First-principles data

Crystal & System & Method & Remark & Result \\
\hline
a free-standing (101) film of 8 cation layers cut from non-polar orthorhombic (Pbcn) Hf0.5Zr0.5O2 & indexed on a 4.9 × 5.7 × 5.2 Å cell, Hf and Zr in alternate planes, with 3 H2O taken up on each face per 41 Å² cell & PBEsol on r2SCAN+rVV10 geometries & the same calculation in r2SCAN+rVV10 missed its lab check; the bare film is only metastable & mean H2O uptake energy per molecule, relative to the adsorbate-free film (negative if downhill) -1.340 eV \\
free-standing (011) slab of polar orthorhombic (Pca21) ZrO2 with 8 cation layers & polar axis: c, cell area: 38 Å², adsorbed H2O: 4 per face, H⁺ moved from positive to negative face: 1 & r2SCAN+rVV10 & not checked against measurements; the bare film is only metastable & change in total energy per cell when the adsorbate-free film takes up H2O (negative if stabilizing) -11.284 eV \\